DFT results

elementary step Ir(acac)3* → Ir(acac)2* + acac* on Ir(211) with 5.5 NH nm⁻² preadsorbed, 1.82 nm² cell, acac: acetylacetonate; optB88-vdW//rev-vdW-DF2 (remark: the same calculation in rev-vdW-DF2 missed its lab check on clean surfaces' barriers; the layer rearranges into a higher form than its reference, and a lower one may exist; the search may have missed a lower arrangement of the layer; DFT didn't follow the whole path; the clean surface's value is doubtful; it binds differently on the clean surface); difference in gas-referenced transition-state energy between the covered and clean surfaces (covered − clean): 2.50 eV
bond-breaking step CH₃CH₂OH* → CH₃CH₂O* + hydrogen adatom on ruthenium (0001) with a preadsorbed CH₂CHCH₂ density of 2.9 nm⁻², 1.02 nm² cell; rev-vdW-DF2 (remark: this method missed its lab check on clean surfaces' barriers; it binds differently on the clean surface); difference in gas-referenced transition-state energy between the covered and clean surfaces (covered − clean): 0.00 eV
reaction MoO2(acac)2* → MoO(acac)2* + O* on Mo(321) precovered with 5.4 CH3 per nm², 1.67 nm² cell, acac: acetylacetonate; optB88-vdW//rev-vdW-DF2 (remark: the same calculation in rev-vdW-DF2 missed its lab check on clean surfaces' barriers; the barrier may be far too high, as the path may not begin at the reactant's lowest pose; the layer rearranges into a higher form than its reference, and a lower one may exist; the search may have missed a lower arrangement of the layer; the clean surface was searched harder than the layer; it binds differently on the clean surface); difference in gas-referenced transition-state energy between the covered and clean surfaces (covered − clean): 2.99 eV
reaction CH3OH* → CH3* + OH* on Rh(211) precovered with 1.7 hfac per nm², 1.78 nm² cell, hfac: hexafluoroacetylacetonate; RPBE//rev-vdW-DF2 (remark: the layer has a lower arrangement that the search missed; the search may have missed a lower arrangement of the layer; the clean surface's cell may differ in width); difference in gas-referenced transition-state energy between the covered and clean surfaces (covered − clean): -0.30 eV